Er-doped m-Hf0.5Zr0.5O2 (P21/c), 6.25 cat% Er, with 1.56% compensating O vacancies, clamped to the polar phase's (111) plane at +2% biaxial strain, in its own lowest orientation, one quasi-random Hf15Zr15Er2O63 cell by r2SCAN+rVV10 => mean Er charge state from Bader partitioning, positive for electron loss 2.20 e, mean Hf charge state from Bader partitioning, positive for electron loss 2.71 e, mean Zr charge state from Bader partitioning, positive for electron loss 2.67 e, mean O charge state from Bader partitioning, positive for electron loss -1.35 e
polar orthorhombic (Pca21) HfO2 with Er on 6.25% of the cation sites and compensating vacancies on 1.56% of the O sites, stress-free, one quasi-random Hf30Er2O63 cell by r2SCAN+rVV10 => mean Er charge state from Bader partitioning, positive for electron loss 2.20 e, mean Hf charge state from Bader partitioning, positive for electron loss 2.73 e, mean O charge state from Bader partitioning, positive for electron loss -1.37 e
t-HfO2:Er (P42/nmc) with 6.25% Er on the cation sublattice and 1.56% charge-compensating V_O on the O sublattice, clamped to the polar phase's (111) plane at 0% biaxial strain, in its own lowest orientation, one quasi-random Hf30Er2O63 cell by r2SCAN+rVV10 (remark: the tetragonal cell is distorted, and is tetragonal only on average) => mean Er charge state from Bader partitioning, positive for electron loss 2.23 e, mean Hf charge state from Bader partitioning, positive for electron loss 2.73 e, mean O charge state from Bader partitioning, positive for electron loss -1.37 e
t-ZrO2:Er (P42/nmc) with 6.25% Er on the cation sublattice and 1.56% charge-compensating V_O on the O sublattice, clamped to the polar phase's (111) plane at +2% biaxial strain, in its own lowest orientation, one quasi-random Zr30Er2O63 cell by r2SCAN+rVV10 (remark: the tetragonal cell is distorted, and is tetragonal only on average) => mean Er charge state from Bader partitioning, positive for electron loss 2.23 e, mean Zr charge state from Bader partitioning, positive for electron loss 2.69 e, mean O charge state from Bader partitioning, positive for electron loss -1.35 e